TiSn2SSe5 in P3m1 / PET-OMat-S+D3(BJ) (machine-learned potential) / shear modulus (Hill average) 19.72 GPa / Young's modulus (Hill average) 49.89 GPa / elastic constant C11 107.5 GPa / elastic constant C12 32.39 GPa / elastic constant C13 16.57 GPa / elastic constant C33 32.18 GPa
tetragonal YInN₂ (yttrium indium nitride) in P4/mmm, cell parameters taken from YScN₂ / GGA-PBEsol / shear modulus (Hill average) 124.1 GPa / Young's modulus (Hill average) 311.3 GPa / elastic constant C11 378.5 GPa / elastic constant C12 128.8 GPa / elastic constant C13 121.4 GPa / elastic constant C33 397.5 GPa